First-principles data

Task: estimate the r²SCAN+rVV10 result for polar orthorhombic (Pca21) HfO2 with Be on 3.12% of the cation sites and compensating vacancies on 1.56% of the O sites (clamped to the polar phase's (111) plane at -2% biaxial strain, in its own lowest orientation, one quasi-random Hf31BeO63 cell).
Answer: mean Bader charge on Be atoms 1.76 e, mean Bader charge on Hf atoms 2.72 e and mean Bader charge on O atoms -1.37 e